compound, symmetry, theory, result
monoclinic NbReO₆(100) surface, "C2, #5", band alignment in G0W0 (on r2SCAN's bands), ionisation energy by G0W0 9.09 eV; electron affinity by G0W0 at the most stable face 6.23 eV
"NV⁻ in 3C-SiC with back C at (+0.6, +0.6, 0)% strain", -, "PBE (216 sites)", zero-field splitting D 914.8 MHz; rhombic splitting E 198 MHz
Ge2SiO6, C2, DD-r2SCANH with spin-orbit coupling, excess of the least direct gap over the band gap by DD-r2SCANH 0.09 eV
Σ5(210) Cu boundary containing Zr solute, -, GGA-PBE, segregation energy -1.43 eV per solute; embrittling potency -0.869 eV per solute; segregation energy of the least bound solute -1.43 eV; boundary expansion 0.904 Å